formula  space group  method  lowest optical phonon at the zone centre (negative if imaginary) [cm⁻¹]
SrAgAs  P-6m2, No. 187  PBEsol  72.54
Fe2BiO  I41/amd  CHGNet 0.3.0 (machine-learned potential)  -101.2